DFT results

- CuHg2GaS4 (I-4): DFT-LDA enthalpy of formation -0.5 eV/atom
- FrPbF3 (R3c): r2SCAN meta-GGA enthalpy of formation -2.7 eV/atom
- ordered TiTaSe₀.₇₅S₀.₂₅ (I4mm): optB88-vdW (remark: doubtful: it includes the strain energy of another functional's geometry) enthalpy of formation -0.8 eV/atom
- AsBaBiMg₂ (P3m1): GGA-PBEsol enthalpy of formation -0.8 eV/atom
- InB3P2Sb2 (C2): HSE06 hybrid DFT (remark: doubtful: it includes the strain energy of another functional's geometry) enthalpy of formation 0.2 eV/atom
- CSnYZr (P6₃mc): TPSS enthalpy of formation -0.8 eV/atom
- Ge₄Sn₃ (R3̄m): GGA-PBEsol enthalpy of formation 0.0 eV/atom
- Ta4VN5 (P-6m2): HSE06 hybrid DFT enthalpy of formation -1.3 eV/atom
- MoN₄Sc₂ (Fddd): r2SCAN meta-GGA enthalpy of formation -1.3 eV/atom
- theta-Al₂Cu (I4/mcm): PET-OMat-S (machine-learned potential) enthalpy of formation -0.1 eV/atom; vs lab value: formation enthalpy -9.75 kcal/mol (298 K)
- K2Zn2STe2 (C2/m): GGA-PBEsol enthalpy of formation -0.8 eV/atom
- CN₃Nb₂V₂ (Pmm2): HSE06 hybrid DFT (remark: doubtful: it includes the strain energy of another functional's geometry) enthalpy of formation -1.0 eV/atom
- Cu2CdSnSSe3 (Cm): r2SCAN meta-GGA enthalpy of formation -0.5 eV/atom
- O₅SeTi₃ (P31m): RPA@r2SCAN enthalpy of formation -2.7 eV/atom
- As₂LaMgNi₂ (P3̄m1): SevenNet-0 (machine-learned potential) enthalpy of formation -0.8 eV/atom
- CaO₅Sn₂ (Cmcm): r2SCAN meta-GGA enthalpy of formation -2.2 eV/atom